{"formula": "orthorhombic BaPbHf₂O₆", "sg": "Pmm2, No. 25", "case": "uniaxial strain ε = +2.4% along [001]", "xc": "PBEsol", "CBM effective mass [m_0]": 1.01}
{"formula": "tetragonal MgSc₂O₄", "sg": "I4/mmm, No. 139", "xc": "PBEsol", "CBM effective mass [m_0]": 0.80}
{"formula": "trigonal Ga₃Al₅As₈", "sg": "P3m1, No. 156", "case": "under biaxial strain of +2.4% in the (11-20) plane", "xc": "PBE", "CBM effective mass [m_0]": 0.05}
{"formula": "monoclinic InGa₇P₅As₃", "sg": "Cm, No. 8", "xc": "PBEsol", "CBM effective mass [m_0]": 0.05}
{"formula": "BiFe2AlO6", "sg": "R3", "case": "-4.5% biaxial strain in the (0001) plane", "xc": "PBE", "remark": "doubtful", "CBM effective mass [m_0]": 2.18}
{"formula": "orthorhombic tantalum(V) nitride", "xc": "PBEsol", "CBM effective mass [m_0]": 0.39}
{"formula": "AlB4N3P2", "sg": "Cm", "xc": "GFN1-xTB (tight binding)", "CBM effective mass [m_0]": 1.27}
{"formula": "rhombohedral SrSc₂ZrO₆", "sg": "R32, No. 155", "xc": "r2SCAN", "CBM effective mass [m_0]": 0.76}
{"formula": "tetragonal Mg₂SSe", "sg": "P4/mmm, No. 123", "case": "uniaxial strain ε = +1.5% along [110]", "xc": "r2SCAN", "CBM effective mass [m_0]": 0.32}
{"formula": "Ca5CdO6", "sg": "Cm", "xc": "PBE+D3(BJ)", "CBM effective mass [m_0]": 0.43}
{"formula": "alpha-germanium nitride", "xc": "RPBE", "CBM effective mass [m_0]": 0.26}
{"formula": "WMoO₆", "case": "2D sheet", "xc": "PBEsol", "remark": "doubtful", "CBM effective mass [m_0]": 0.56}
{"formula": "rhombohedral Cs₄PbCl₆", "sg": "R-3c, No. 167", "case": "under biaxial strain of -2.4% in the (11-20) plane", "xc": "PBE", "CBM effective mass [m_0]": 1.18}
{"formula": "Mg2Pt3O8", "sg": "P63mc", "xc": "PBEsol", "CBM effective mass [m_0]": 1.33}
{"formula": "ZrGeO4", "sg": "P-4m2", "case": "at 3 GPa", "xc": "PBEsol", "CBM effective mass [m_0]": 0.26}
{"formula": "cubic potassium niobate", "sg": "Pm-3m, No. 221", "xc": "r2SCAN", "remark": "doubtful", "CBM effective mass [m_0]": 0.42}
{"formula": "orthorhombic Pb₄Zr₂Sb₂O₁₃", "sg": "Imm2, No. 44", "case": "under 9 GPa", "xc": "r2SCAN", "CBM effective mass [m_0]": 0.35}
{"formula": "trigonal potassium hexafluoroplatinate(IV)", "sg": "P-3m1, No. 164", "xc": "PBEsol", "remark": "doubtful", "CBM effective mass [m_0]": 3.05}
{"formula": "trigonal YLuO₃", "sg": "P3m1, No. 156", "xc": "PBEsol", "remark": "doubtful", "CBM effective mass [m_0]": 0.47}
{"formula": "SnSi2Ge3", "sg": "C222", "xc": "GLLB-SC", "remark": "doubtful", "CBM effective mass [m_0]": 0.15}
{"formula": "ScInGaN3", "sg": "P3m1", "case": "-1.6% biaxial strain in the (10-10) plane", "xc": "PBE", "remark": "doubtful", "CBM effective mass [m_0]": 0.18}
{"formula": "trigonal ScCu₂InO₄", "sg": "P-3m1, No. 164", "case": "uniaxial strain ε = +1% along [1-100]", "xc": "PBE", "CBM effective mass [m_0]": 0.48}
{"formula": "rhombohedral Cd₂SSe", "sg": "R3m, No. 160", "case": "shear strain of +1.8% between the [11-20] and [0001] directions", "xc": "PBE", "remark": "doubtful: the differences between the cells may be largely numerical noise or rounding", "CBM effective mass [m_0]": 0.08}
{"formula": "cubic potassium hexabromoselenate", "sg": "Fm-3m, No. 225", "xc": "GLLB-SC", "CBM effective mass [m_0]": 0.40}